Task: estimate the ωB97X-D3(BJ) result for gaseous LaCl2(NiPr2) (name: dichloro(diisopropylamido)lanthanum).
Answer: La-Cl distance (center to ligand) 2.646 Å, La-N distance 2.257 Å, Cl-La-Cl angle 128 degrees, smallest Cl-La-N angle 115 degrees and largest Cl-La-N angle 116 degrees